| Formula | Space group | Case | Functional | Remark | E_vac − E_CBM [eV] | lab value |
|---|---|---|---|---|---|---|
| ordered BiSbSe1.5Te1.5 | #8 | free-standing 2D crystal, 1-layer slab | PBEsol | doubtful | 4.8 | - |
| SnGeBi4Se8 | - | sheet | r2SCAN | doubtful | 5.6 | - |
| Mg1 S1 Se1 Sn1 (11-20) | #160 | 3.9 Å thin film | LDA | - | 3.2 | - |
| B2 N1 P1 (11-20) | #160 | 8.7 Å thin film | PBE | - | 4.6 | - |
| ordered Sn0.5Ge0.5S0.25Se0.75 | #6 | free-standing 2D crystal, 1-layer slab | LDA | doubtful | 3.5 | - |
| ordered Sn0.5Ge0.5Se | #26 | free-standing 2D crystal, 3L | PBE | doubtful | 4.3 | - |
| ordered Sn0.5Ge0.5 (001) | #51 | 6.2 Å thick hydrogen-passivated film | PBEsol | - | 4.3 | - |
| Ge1 Si2 (11-20) | #156 | 3.9 Å thick hydrogen-passivated film | PBEsol | - | 2.9 | - |
| rutile HfO2 | P42/mnm | (001) surface, 4.8 Å film | HSE06@PBE | - | 1.9 | HfO2 (phase not stated): electron affinity = 2.5 eV |
| 2H-zinc(II) selenide (11-20) | - | 7.9 Å thin film | PBE0@PBE | - | 3.0 | ZnSe (F-43m): electron affinity = 4.09 eV (300 K) |
| In1 N5 Sc2 Y2 (010) | #71 | 7.0 Å thin film | revTPSS | - | 2.9 | - |
| ordered In0.5Ga0.5Se | - | neutral In-on-Ga antisite defect (In_Ga) in a sheet, 48 atoms per supercell | LDA | doubtful | 3.8 | - |